Calculated properties

According to r²SCAN+rVV10, a film of Bi2MoO6(100) on trigonal Si3N4(10-10) has a separation work of 2.72 J/m², a minimum interfacial distance of 1.62 Å and an interfacial dipole of -1.50 eV. At the r²SCAN+rVV10 level, a film of LaCuO3(01-12) on Hf3Te2(001), coincidence cell 2 shows a separation work of 0.713 J/m², a minimum interfacial distance of 3.21 Å and a work function of LaCuO3 minus that of Hf3Te2 of 1.84 eV. According to r²SCAN+rVV10, a film of Ag(110) on CuBr(110) (remark: this method failed a lab check: work of separation) has a separation work of 0.929 J/m². At the r²SCAN+rVV10 level, a film of Ca3GeO(110) on CaF2(111), coincidence cell 3 shows a separation work of 1.18 J/m², a minimum interfacial distance of 2.17 Å and an interfacial dipole of 1.51 eV. According to r²SCAN+rVV10, F-43m LuNiSb(110) on Fm-3m K2O(110), fit 2 has a separation work of 1.30 J/m², a minimum interfacial distance of 2.01 Å and an interfacial dipole of 2.94 eV. At the r²SCAN+rVV10 level, a film of Mg(0001) on CaPtO3(010), coincidence cell 2 (remark: this method failed a lab check: work of separation) shows a separation work of 5.21 J/m². According to r²SCAN+rVV10, a film of Ti5Al2C3(0001) on Cr3Si(111) has a separation work of 4.75 J/m², a minimum interfacial distance of 2.53 Å and a work function of Ti5Al2C3 minus that of Cr3Si of 0.0215 eV. According to r²SCAN+rVV10, a film of KZnF3(110) on SnO2(110), coincidence cell 2 has a separation work of 1.48 J/m², a minimum interfacial distance of 1.97 Å and an interfacial dipole of -0.885 eV. At the r²SCAN+rVV10 level, a film of NiB(010) on tetragonal ZrO2(001) (remark: this method failed a lab check: work of separation) shows a separation work of 0.655 J/m². According to r²SCAN+rVV10, a film of InAs(110) on ferroelectric orthorhombic HfO2(110) has a separation work of 0.738 J/m², a minimum interfacial distance of 2.06 Å and an interfacial dipole of 1.06 eV. At the r²SCAN+rVV10 level, Fm-3m Al(110) on C2/c Y2SiO5(10-1) (remark: this method failed a lab check: work of separation) shows a separation work of 0.860 J/m². At the r²SCAN+rVV10 level, Pca21 HfO2(100) on P63mc ZnO(10-10) shows a separation work of 1.85 J/m², a minimum interfacial distance of 1.96 Å and an interfacial dipole of 0.555 eV. According to r²SCAN+rVV10, a film of PtSn(10-11) on SrGa4(112) has a separation work of 2.17 J/m², a minimum interfacial distance of 2.39 Å and a work function of PtSn minus that of SrGa4 of 0.969 eV. According to r²SCAN+rVV10, a film of TiO2(100) [P42/mnm] on ThOTe(001) has a separation work of 0.230 J/m², a minimum interfacial distance of 3.24 Å and an interfacial dipole of 0.132 eV. According to r²SCAN+rVV10, P42/mnm IrO2(110) on P42/mnm TiO2(100), fit 3 (remark: this method failed a lab check: work of separation) has a separation work of 1.34 J/m². According to r²SCAN+rVV10, a film of Ga(111) on Mg(0001) has a separation work of 1.47 J/m², a minimum interfacial distance of 2.65 Å and a work function of Ga minus that of Mg of 0.608 eV. At the r²SCAN+rVV10 level, a film of K3AuO(110) on BaSnO3(110) shows a separation work of 0.558 J/m², a minimum interfacial distance of 2.62 Å and an interfacial dipole of -3.02 eV. At the r²SCAN+rVV10 level, Fm-3m Ag(100) on P63/mmc YSF(0001), fit 4 (remark: this method failed a lab check: work of separation) shows a separation work of 0.418 J/m². According to r²SCAN+rVV10, the fluorite-structured CaF2(111)–Li(110) interface (remark: this method failed a lab check: a work of adhesion's change between two substrates) has an ideal work of separation (W_sep) of 0.410 J/m², an interfacial work of adhesion (bounded above by 2γ of the metal) of 0.409 J/m² and an angle of contact of 105 degrees. According to r²SCAN+rVV10, a film of Ir2P(100) on Al(100) has a separation work of 6.51 J/m², a minimum interfacial distance of 2.49 Å and a work function of Ir2P minus that of Al of 0.800 eV. At the r²SCAN+rVV10 level, a film of cubic HfO2(111) on Ba4Ta2O9(0001) shows a separation work of 0.241 J/m², a minimum interfacial distance of 3.21 Å and an interfacial dipole of -0.0188 eV. At the r²SCAN+rVV10 level, a film of Ta2C(10-10) on SrSn(010) shows a separation work of 2.28 J/m², a minimum interfacial distance of 2.81 Å and a work function of Ta2C minus that of SrSn of 1.84 eV. According to r²SCAN+rVV10, a film of HfN(100) on Sr2NI(10-11) (remark: this method failed a lab check: work of separation) has a separation work of 0.411 J/m². At the r²SCAN+rVV10 level, P63/mmc Na3P(0001) on Pm-3m BaSnO3(110), fit 2 shows a separation work of 0.910 J/m², a minimum interfacial distance of 2.22 Å and an interfacial dipole of -1.75 eV. According to r²SCAN+rVV10, a film of LaOCl(001) on NdOCl(001) has a separation work of 0.748 J/m², a minimum interfacial distance of 3.15 Å and an interfacial dipole of -0.203 eV. At the r²SCAN+rVV10 level, I4/mmm In(001) on P63/mcm Sc5Si3(0001), fit 3 shows a separation work of 2.14 J/m², a minimum interfacial distance of 2.75 Å and a work function of In minus that of Sc5Si3 of 1.62 eV. According to r²SCAN+rVV10, a film of WO3(001) on Si(110), coincidence cell 3 has a separation work of 1.48 J/m², a minimum interfacial distance of 1.68 Å and an interfacial dipole of 1.64 eV. At the r²SCAN+rVV10 level, a film of Nd2O3(01-11) on Si(111), coincidence cell 2 shows a separation work of 2.35 J/m², a minimum interfacial distance of 1.69 Å and an interfacial dipole of -2.05 eV. At the r²SCAN+rVV10 level, a film of IrO2(110) on Al(100) shows a separation work of 3.73 J/m², a minimum interfacial distance of 1.78 Å and a work function of IrO2 minus that of Al of 1.67 eV. According to r²SCAN+rVV10, a film of NbO2(100) on TiO2(100) [P42/mnm] has a separation work of 1.08 J/m², a minimum interfacial distance of 1.98 Å and an interfacial dipole of -1.44 eV. According to r²SCAN+rVV10, a film of Na(110) on Ti2Se(100), coincidence cell 2 has a separation work of 1.03 J/m², a minimum interfacial distance of 2.89 Å and a work function of Na minus that of Ti2Se of -0.933 eV. According to r²SCAN+rVV10, a film of BiOF(001) on tetragonal HfO2(001) has a separation work of 0.940 J/m², a minimum interfacial distance of 2.35 Å and an interfacial dipole of -1.71 eV.